Simulation summary

- Rh₂SiY (101̄1) (P6₃/mmc): r2SCAN+rVV10 surface formation energy 2.23 J m-2
- Ba₈Ga₈O₁₉ (001) (C2/m): r2SCAN (remark: perhaps lowered by a distortion) surface formation energy 0.98 J m-2
- GeSbSe (100) (C2/m): r2SCAN+D4 surface formation energy 0.16 J m-2
- Cs16SeF15 (Fm-3m), (311) surface: r2SCAN (remark: perhaps lowered by a distortion) surface formation energy 0.13 J m-2
- Hf₂RhTa₂ (103) (I4/mmm): r2SCAN surface formation energy 2.23 J m-2
- Zr4O (R-3), (2-1-13) surface: PBEsol surface formation energy 1.93 J m-2
- GeMn₂Ni₅ (201) (Pbam): r2SCAN surface formation energy 1.84 J m-2
- La5CuAg4 (P4/mmm), (215) surface: r2SCAN surface formation energy 0.88 J m-2
- Ta5Te2 (I4/mmm), (001) surface: r2SCAN+rVV10 surface formation energy 0.26 J m-2
- AgCdY₂ (102) (P4/mmm): r2SCAN surface formation energy 1.07 J m-2
- Li3Ba2MgSb4 (P-4m2), (100) surface: r2SCAN surface formation energy 0.65 J m-2
- Ni₂Sb₂Sr (001) (I4/mmm), spin polarization neglected: r2SCAN+rVV10 surface formation energy 0.91 J m-2
- Cd₃Hg₈Te₁₂V (101) (P1): r2SCAN+rVV10 surface formation energy 0.33 J m-2
- CoNbV (111) (Amm2): r2SCAN surface formation energy 2.88 J m-2
- CaPtCu (Imma), (101) surface: r2SCAN+rVV10 surface formation energy 1.36 J m-2
- La2Al7 (C2/m), (112) surface: r2SCAN surface formation energy 0.96 J m-2
- Mg₃NZn (100) (Pm3̄m): r2SCAN surface formation energy 0.84 J m-2
- CCrGeV (011̄1) (P3̄m1): r2SCAN surface formation energy 1.86 J m-2
- CuRh₂Ti (101) (P4/mmm): r2SCAN+rVV10 surface formation energy 2.66 J m-2
- F₄₈SSe₇ (0001) (R3̄): r2SCAN+rVV10 surface formation energy 0.09 J m-2
- Ni3Ti-type HfPt₃ (101̄0): r2SCAN surface formation energy 2.20 J m-2
- C₄F₁₂P₂ (100) (P1̄): r2SCAN+rVV10 surface formation energy 0.10 J m-2
- GdIr3B2 (P6/mmm), (20-21) surface: r2SCAN surface formation energy 2.01 J m-2
- Fe2VAl (Fm-3m), (111) surface, no spin: r2SCAN+rVV10 (remark: may be polar) surface formation energy 4.23 J m-2
- Ca5ZnO6 (C2), (101) surface: r2SCAN+rVV10 surface formation energy 0.87 J m-2
- rock salt lead(II) selenide (311) (Fm3̄m): r2SCAN surface formation energy 0.33 J m-2
- lutetium dodecaboride (311) (Fm3̄m): r2SCAN+rVV10 surface formation energy 3.28 J m-2
- cadmium orthogermanate (31̄2̄1) (R3̄): r2SCAN (remark: perhaps lowered by a distortion) surface formation energy 0.95 J m-2
- NSc₃Sn (110) (Pm3̄m): r2SCAN surface formation energy 1.52 J m-2
- CuMg2InSe4 (Cm), (001) surface: r2SCAN surface formation energy 0.43 J m-2
- Eu₃InO (211) (Pm3̄m): r2SCAN surface formation energy 0.81 J m-2
- Bi₁₂In₃O₂₈W (111̄) (P1): r2SCAN surface formation energy 0.52 J m-2